Calculated properties

crystal & symmetry & functional & ΔHf [eV per atom] \\
\hline
La7O7(O3)(O2)3 & Cm & r2SCAN & -2.8 \\